Simulation summary

r²SCAN gives orthorhombic ZrRhSi (Pnma) an E_form of -1.16 eV per atom.

r²SCAN+rVV10 predicts that triclinic NaLi2NbSe4 (P-1) has an E_form of -1.15 eV per atom.

r²SCAN gives hexagonal Dy2NiAs2 (P6_3/mmc) an E_form of -1.43 eV per atom.

r²SCAN+rVV10 predicts that orthorhombic lithium dihydrogen arsenate (Fdd2) has an E_form of -1.46 eV per atom.